[harmonic transition-state theory on r²SCAN+rVV10//rev-vdW-DF2] H₂* → 2 H* on CH₂CHCH₂-precovered Ir(211) (1.8 CH₂CHCH₂/nm²), periodic surface cell of 1.09 square nanometres (remark: the same calculation in rev-vdW-DF2 missed its lab check on clean surfaces' barriers; it may split as it lands; the saddle is mainly another motion than the bond's breaking): log10 of the rate constant of the forward reaction in s⁻¹ at 200 °C = 10.3, log10 of the rate constant of the forward reaction in s⁻¹ at 300 °C = 10.5, log10 of the rate constant of the forward reaction in s⁻¹ at 400 °C = 10.7
[harmonic transition-state theory on optB88-vdW//rev-vdW-DF2] c-[CH₂CHCHCH₂CHCHCHCH]* + O* → c-[CH₂CHCHCHCHCHCHCH]* + OH* on Rh(100) (remark: the same calculation in rev-vdW-DF2 missed its lab check on barriers): lg(k_f/s⁻¹) at 200 °C, site-normalised, unit coverages = 1.7, lg(k_f/s⁻¹) at 300 °C, site-normalised, unit coverages = 3.6, lg(k_f/s⁻¹) at 400 °C, site-normalised, unit coverages = 4.9, common logarithm of the rate constant of the back reaction in s⁻¹ per site, at 300 °C and unit coverages = -0.6